{"formula": "Ba₂CuAgGe₆", "sg": "Amm2, orthorhombic", "xc": "HSE", "mean atomic volume [Å^3/atom]": 22.2}
{"formula": "Au₂Sb", "sg": "Fm3̄m, cubic", "xc": "r²SCAN", "mean atomic volume [Å^3/atom]": 23.0}
{"formula": "In₂GaAlN₄", "sg": "P3m1, trigonal", "xc": "TM", "mean atomic volume [Å^3/atom]": 13.2}
{"formula": "NiGaO3", "sg": "P63/mmc", "case": "-1% biaxial strain in the (11-20) plane", "xc": "HSE", "mean atomic volume [Å^3/atom]": 9.9}
{"formula": "MgHg₂ZnS₄", "sg": "P3m1, trigonal", "xc": "r²SCAN", "mean atomic volume [Å^3/atom]": 23.5}
{"formula": "Mg₃ZnSi₂O₈", "sg": "Cm, monoclinic", "xc": "GGA-PBEsol", "mean atomic volume [Å^3/atom]": 8.8}
{"formula": "TaWMo2C4", "sg": "P2/m", "xc": "r²SCAN", "mean atomic volume [Å^3/atom]": 10.6}
{"formula": "Zn4AsPN6", "sg": "Cm", "xc": "MACE-MPA-0 (machine-learned potential)", "mean atomic volume [Å^3/atom]": 11.4}
{"formula": "LiAgS", "sg": "Cmme", "xc": "rSCAN", "mean atomic volume [Å^3/atom]": 19.0}
{"formula": "Sc₃GaO", "sg": "Pmmm, orthorhombic", "xc": "rev-vdW-DF2", "mean atomic volume [Å^3/atom]": 16.7}
{"formula": "ordered Mg₀.₂₅Hg₀.₇₅Te", "sg": "P4̄3m, cubic", "xc": "SCAN+rVV10", "mean atomic volume [Å^3/atom]": 33.7}
{"formula": "Ga₃AsS₂", "sg": "Immm, orthorhombic", "xc": "DFT-LDA", "mean atomic volume [Å^3/atom]": 17.3}